{"formula": "CuAl", "sg": "No. 12", "case": "beta = 125°", "xc": "PBEsol + defect scattering theory", "remark": "not checked against measurements", "residual resistivity per at.% of excess Cu, dilute limit, Cu antisites on the 2d Al site [uOhm cm]": 2.68}